Computed values

[r2SCAN+rVV10] Hg₅O₂F₅ (space group No. 12): crystal density = 10.51 g/cc, decomposition energy (negative if stable) = 49 meV per atom, cohesive energy of the solid = 2.34 eV per atom, electronic DOS g(E_F) = 0.09 per eV per atom
[r2SCAN] TiSn₂O₄ (space group No. 135): crystal density = 5.38 g/cc, decomposition energy (negative if stable) = 23 meV per atom, cohesive energy of the solid = 5.43 eV per atom